Calculated properties

When the gas-phase reaction BMe3(NMe3) → BMe3 + NMe3 is calculated with PBE0-D3(BJ), the B-N internuclear distance to the outgoing ligand in the undissociated reactant is 1.724 angstrom, the overall Wiberg-Mayer bond order between the leaving ligand and the rest of the complex is 0.63, the relaxed stretching force constant of the bond being broken is 111 N/m, the net charge on the dissociating ligand in the undissociated reactant from Bader analysis is 0.08 e and the electronic dissociation energy to frozen fragments is 178 kJ mol⁻¹.
When the gas-phase reaction BCl3(NHMe2) → BCl3 + HNMe2 is calculated with PBE0-D3(BJ), the B-N internuclear distance to the outgoing ligand in the undissociated reactant is 1.625 angstrom, the overall Wiberg-Mayer bond order between the leaving ligand and the rest of the complex is 0.71, the relaxed stretching force constant of the bond being broken is 208 N/m, the net charge on the dissociating ligand in the undissociated reactant from Bader analysis is 0.09 e and the electronic dissociation energy to frozen fragments is 269 kJ mol⁻¹.
We ran PBE0-D3(BJ) on the gas-phase reaction BMe2(NCO) → BMe2 + NCO and found that its B-N internuclear distance to the outgoing ligand in the undissociated reactant is 1.431 angstrom, its overall Wiberg-Mayer bond order between the leaving ligand and the rest of the complex is 1.09, its relaxed stretching force constant of the bond being broken is 458 N/m, its net charge on the dissociating ligand in the undissociated reactant from Bader analysis is -0.81 e and its electronic dissociation energy to frozen fragments is 584 kJ mol⁻¹.
When the gas-phase reaction BF3(NHMe2) → BF3 + HNMe2 is calculated with PBE0-D3(BJ), the B-N internuclear distance to the outgoing ligand in the undissociated reactant is 1.656 angstrom, the overall Wiberg-Mayer bond order between the leaving ligand and the rest of the complex is 0.61, the relaxed stretching force constant of the bond being broken is 172 N/m, the net charge on the dissociating ligand in the undissociated reactant from Bader analysis is 0.12 e and the electronic dissociation energy to frozen fragments is 243 kJ mol⁻¹.
When the gas-phase reaction B(NMe2) → B + NMe2 is calculated with PBE0-D3(BJ), the B-N internuclear distance to the outgoing ligand in the undissociated reactant is 1.371 angstrom, the overall Wiberg-Mayer bond order between the leaving ligand and the rest of the complex is 1.47, the relaxed stretching force constant of the bond being broken is 667 N/m, the net charge on the dissociating ligand in the undissociated reactant from Bader analysis is -0.76 e and the electronic dissociation energy to frozen fragments is 516 kJ mol⁻¹.
When the gas-phase reaction BCl2(NHMe) → BCl2 + NHMe is calculated with PBE0-D3(BJ), the B-N internuclear distance to the outgoing ligand in the undissociated reactant is 1.383 angstrom, the overall Wiberg-Mayer bond order between the leaving ligand and the rest of the complex is 1.33, the relaxed stretching force constant of the bond being broken is 687 N/m, the net charge on the dissociating ligand in the undissociated reactant from Bader analysis is -0.68 e and the electronic dissociation energy to frozen fragments is 562 kJ mol⁻¹.
When the gas-phase reaction BH2(NCO) → BH2 + NCO is calculated with PBE0-D3(BJ), the B-N internuclear distance to the outgoing ligand in the undissociated reactant is 1.404 angstrom, the overall Wiberg-Mayer bond order between the leaving ligand and the rest of the complex is 1.19, the relaxed stretching force constant of the bond being broken is 525 N/m, the net charge on the dissociating ligand in the undissociated reactant from Bader analysis is -0.79 e and the electronic dissociation energy to frozen fragments is 598 kJ mol⁻¹.